Simulation summary

AgTl3As2Se2 [P-4m2] / r2SCAN meta-GGA / ρ 7.106 g/cc / average nearest-neighbor distance ⟨dNN⟩ 2.679 Å / lattice parameter a 4.412 Å / c-axis length 12.35 Å / average distance from the Tl site to its 4 nearest neighbors 2.711 Å
Y2BiO2 [I4/mmm], +3% uniaxial strain along [100] / r2SCAN meta-GGA (remark: doubtful: the k-mesh, or the interpolation on it, may be too coarse) / ρ 6.829 g/cc / distance from yttrium to the closest atom in its first coordination shell 2.209 Å / mean strain normal to the load axis -1.038 %
trigonal YSc3C2Se2 [P3m1, No. 156] / DFT (PBEsol) / ρ 5.016 g/cc / average nearest-neighbor distance ⟨dNN⟩ 2.466 Å / lattice parameter a 3.531 Å / c-axis length 12.44 Å / average distance from the Se site to its 6 nearest neighbors 2.773 Å
rhombohedral ZnSb2S [R3m, No. 160] / r2SCAN+D3(BJ) / ρ 5.175 g/cc / average nearest-neighbor distance ⟨dNN⟩ 2.569 Å / lattice parameter a 3.963 Å / c-axis length 24.13 Å / average distance from the S site to its 3 nearest neighbors 2.321 Å
rhombohedral CuZr2N [R-3m, No. 166] / r2SCAN meta-GGA / ρ 7.033 g/cc / average nearest-neighbor distance ⟨dNN⟩ 2.405 Å / lattice parameter a 3.277 Å / c-axis length 19.80 Å / average distance from the Cu site to its 12 nearest neighbors 3.023 Å
rhombohedral SbRhF6 [R-3, No. 148] / DFT (PBEsol) / ρ 4.750 g/cc / average nearest-neighbor distance ⟨dNN⟩ 2.006 Å / lattice parameter a 5.320 Å / c-axis length 14.49 Å / average distance from the Sb site to its 6 nearest neighbors 2.174 Å
tetragonal Ta2Ru [P4/mmm, No. 123] / r2SCAN meta-GGA / ρ 15.57 g/cc / average nearest-neighbor distance ⟨dNN⟩ 2.762 Å / lattice parameter a 3.193 Å / c-axis length 9.684 Å / minimum distance from Ru to any other atom 2.727 Å
tetragonal La3MnSb [P4mm, No. 99] / r2SCAN meta-GGA / ρ 6.894 g/cc / lattice parameter a 5.234 Å / c-axis length 5.218 Å / average distance from the Mn site to its 6 nearest neighbors 2.627 Å